Computed values

Within rev-vdW-DF2//r2SCAN+rVV10, the reaction Ge2H6 → Ge2H5* + H* (with the H going to the surface's O) on OH-terminated amorphous HfO2 (6.7 OH nm⁻²) (surface cell area 1.19 nm²) (remark: not checked against measurements; one patch of a glass that a learned potential made; other bonds change too) is found to have a reaction energy with the products still adsorbed and the surface annealed, referenced to the separated reactants of -0.10 eV.
Within r2SCAN+rVV10, the reaction Ru(cymene)(chd) → C16H21Ru* + H* (by C-H scission, and then H2O leaves to the gas, taking the surface's OH with it; Ru(cymene)(chd) = (1,3-cyclohexadiene)(p-cymene)ruthenium) on wurtzite CoO(0001) with 5.7 bridging OH per nm² (a model of native cobalt oxide) (surface cell area 1.40 nm²) (remark: not checked against measurements) is found to have a reaction energy from the separated reactants to the adsorbed products of -0.56 eV, an overall energy change of reaction from isolated reactants to isolated products of 0.61 eV and an energy of desorption of the volatile product of 1.18 eV.
The reaction Ru(CO)3(dmbd·H)* + H2 → RuH(CO)3* + dmbd·H2 on TiN(111), with a full layer of O in the places of the next N, and H on one O in three, carrying the product of O-H* + Ru(dmbd)(CO)3 → O-Ru(CO)3(dmbd·H)* (surface cell area 0.93 nm²) was studied in r2SCAN+rVV10 (remark: not checked against measurements; other bonds change too; the reference surface relaxed to a lower form), where its reaction energy from the separated reactants to the adsorbed products equals -0.23 eV and its energy of desorption of the volatile product equals 0.45 eV.
The reaction [C5H7O2]* + CoCp(CO)2 → [C5H7O2]Co(C5H5)(CO)* + CO (CoCp(CO)2 = dicarbonyl(cyclopentadienyl)cobalt) at a full inhibitor layer of acetylacetone (enol) (bound by Hacac → C5H7O2* + ½ H2; 2.7 per nm²) on clean (111) surface of copper (surface cell area 1.48 nm²) was studied in rev-vdW-DF2//r2SCAN+rVV10 (remark: not checked against measurements), where its reaction energy from the separated reactants to the adsorbed products equals 1.24 eV and its overall energy change of reaction from isolated reactants to isolated products equals 1.83 eV.
Within HSE06-D3(BJ)//r2SCAN+rVV10, the reaction Si-H* + Hf(MeCp)2Me(OMe) → Si-Me* + HfH(MeCp)2(OMe) (Hf(MeCp)2Me(OMe) = methoxo(methyl)bis(methylcyclopentadienyl)hafnium) on Si(110), with one H on each top Si atom (1.25 nm² cell) (remark: not checked against measurements) is found to have a reaction energy from the separated reactants to the adsorbed products of -1.12 eV, an overall energy change of reaction from isolated reactants to isolated products of -0.27 eV and an energy of desorption of the volatile product of 0.85 eV.
Within rev-vdW-DF2//r2SCAN+rVV10, the reaction N-H* + Ru(dmbd)(CO)3 → N-Ru(CO)3(dmbd·H)* (Ru(dmbd)(CO)3 = tricarbonyl(2,3-dimethylbutadiene)ruthenium) on β-Si3N4(0001) with 6.0 Si-H and 6.0 NH per nm² (1.50 nm² cell) (remark: not checked against measurements) is found to have a reaction energy with the products still adsorbed and the surface annealed, referenced to the separated reactants of 0.54 eV.
Within optB88-vdW//r2SCAN+rVV10, the reaction [C5H6O2]H* + Ru(acac)2(CO)2 → [C5H6O2]Ru(acac)(CO)2* + Hacac (Ru(acac)2(CO)2 = bis(acetylacetonato)dicarbonylruthenium) at a full inhibitor layer of acetylacetone (enol) (bound by Hacac → C5H7O2* + ½ H2; 2.5 per nm²) on clean (0001) surface of ruthenium (surface cell area 1.57 nm²) (remark: not checked against measurements) is found to have a reaction energy from the separated reactants to the adsorbed products of 0.38 eV.
The reaction Ru(EtCp)* + H2 → RuH(EtCp)* + H* (with that H on an atom that held the fragment) on amorphous MoO3 with 4.1 OH per nm² (a model of molybdenum's native oxide), carrying the product of O-H* + Ru(EtCp)(dmpd) → O-Ru(EtCp)* + Hdmpd (surface cell area 1.46 nm²) was studied in r2SCAN+rVV10 (remark: not checked against measurements; one patch of a glass that a learned potential made; the precursor's own reaction is doubtful), where its reaction energy from the separated reactants to the adsorbed products equals -0.40 eV.
The reaction WF6 → WF5* + F* at a full inhibitor layer of bis(dimethylamino)dimethylsilane (bound by SiMe2(NMe2)2 → SiC4H12N* + C2H6N*; 1.3 per nm²) on bare W(110) (1.48 nm² cell) was studied in rev-vdW-DF2//r2SCAN+rVV10 (remark: not checked against measurements; other bonds change too; the inhibitors move aside, over an unknown barrier), where its reaction energy from the separated reactants to the adsorbed products equals -2.94 eV.
The reaction O-[C3H9Si]* + ZrCp(NMe2)3 → O-Zr(C5H5)(NMe2)2* + [C3H9Si]NMe2 (ZrCp(NMe2)3 = (cyclopentadienyl)tris(dimethylamido)zirconium) at a full inhibitor layer of (dimethylamino)trimethylsilane (bound by SiMe3(NMe2) + H* → SiC3H9* + C2H7N; 2.8 per nm²), less one molecule per cell, on OH-terminated amorphous SiO2 (4.1 OH nm⁻²) (surface cell area 1.45 nm²) was studied in rev-vdW-DF2//r2SCAN+rVV10 (remark: not checked against measurements; one patch of a glass that a learned potential made; the slab has a lower form), where its overall energy change of reaction from isolated reactants to isolated products equals 0.26 eV.
Within HSE06-D3(BJ)//r2SCAN+rVV10, the reaction Mo(C6H6)(C6H6·H)* + H2 → MoH(C6H6)(C6H6·H)* + H* (with that H on an atom that held the fragment) on amorphous Ta2O5 with an OH density of 4.7 nm⁻² and an adsorbed O-Mo(C6H6)(C6H6·H)* left by O-H* + Mo(C6H6)2 (surface cell area 1.27 nm²) (remark: not checked against measurements; a product has no bond to the surface, and might desorb; one patch of a glass that a learned potential made; other bonds change too; the slab has a lower form) is found to have a reaction energy from the separated reactants to the adsorbed products of -0.18 eV.
The reaction Ru(EtCp)2 → C14H17Ru* + H* (by C-H scission, on the surface's metal atoms; Ru(EtCp)2 = bis(ethylcyclopentadienyl)ruthenium) at a full inhibitor layer of (dimethylamino)trimethylsilane (bound by SiMe3(NMe2) → SiC3H9* + C2H6N*; 1.1 per nm²) on molybdenum (110) surface with an ordered (2×1) oxygen adlayer in three-fold hollows at half-monolayer coverage (surface cell area 1.82 nm²) was studied in r2SCAN+rVV10 (remark: not checked against measurements; the inhibitors move aside, over an unknown barrier), where its reaction energy from the separated reactants to the adsorbed products equals 0.00 eV.
Within r2SCAN+rVV10, the reaction Ru(CO)3(chd·H)* + H2 → Ru(CO)2(chd·H)(H2)* + CO on amorphous TiO2 with 4.1 OH per nm², carrying the product of O-H* + Ru(chd)(CO)3 → O-Ru(CO)3(chd·H)* (surface cell area 1.46 nm²) (remark: not checked against measurements; one patch of a glass that a learned potential made) is found to have a reaction energy from the separated reactants to the adsorbed products of 0.87 eV, an overall energy change of reaction from isolated reactants to isolated products of 1.04 eV and an energy of desorption of the volatile product of 0.17 eV.
The reaction Ru(EtCp)2 → C14H17Ru* + H* (by C-H scission; Ru(EtCp)2 = bis(ethylcyclopentadienyl)ruthenium) at a full inhibitor layer of acetic acid (bound by AcOH + OH* → C2H3O2* + H2O; 3.8 per nm²), less one molecule per cell, on native-oxide model for ruthenium consisting of a disordered RuO2 layer on Ru(0001) with 3.8 OH per square nanometre (surface cell area 1.57 nm²) was studied in optB88-vdW//r2SCAN+rVV10 (remark: not checked against measurements; its electronic state is in doubt; one patch of a glass that a learned potential made; the reference layer relaxed to a lower form), where its reaction energy from the separated reactants to the adsorbed products equals -0.26 eV.
The reaction Ge-H* + Si3H8 → Ge-SiH2(SiH3)* + SiH4 on 2×1 reconstruction of the Si0.5Ge0.5 (100) surface terminated with one hydrogen per dimerized atom (surface cell area 1.22 nm²) was studied in rev-vdW-DF2//r2SCAN+rVV10 (remark: not checked against measurements; one random arrangement of the alloy), where its reaction energy from the separated reactants to the adsorbed products equals -0.71 eV, its overall energy change of reaction from isolated reactants to isolated products equals -0.55 eV and its energy of desorption of the volatile product equals 0.16 eV.
The reaction Ru(tmm)(CO)3 → Ru(tmm)(CO)2* + CO* (with further changes of bonds; Ru(tmm)(CO)3 = tricarbonyl(trimethylenemethane)ruthenium) on bare CoSi2(111), ending in a Si-Co-Si trilayer (1.10 nm² cell) was studied in optB88-vdW//r2SCAN+rVV10 (remark: not checked against measurements; other bonds change too), where its reaction energy from the separated reactants to the adsorbed products equals -2.37 eV.